Crystal  Space group  Case  Method  Remark  Magnetization M [μB per atom]
Fe₄Al₃  I4/mmm  -  r2SCAN meta-GGA  -  1.33
Ir2Co3Rh  Pmm2  -  r2SCAN meta-GGA  -  1.08
NbRuCo  P6₃/mmc  (10-10) surface plane, thickness t = 14.5 Å  DFT (PBEsol)  -  0.05
MnPt3Sb8  R-3  (0001) surface, 7.4 Å film  DFT (PBEsol)  not the ground state  0.17
Ti₄Zr₂CoRh₅  I4/mmm  -  r2SCAN meta-GGA  -  0.10
diiron silicide  P-62m  (10-10) surface plane, thickness t = 22.2 Å  r²SCAN+rVV10  -  1.47
MgHoSn  I4/mmm  -  WC  -  1.22
MnSn  P6/mmm  (10-11) surface plane, thickness t = 4.2 Å  PBEsol+SOC  -  1.78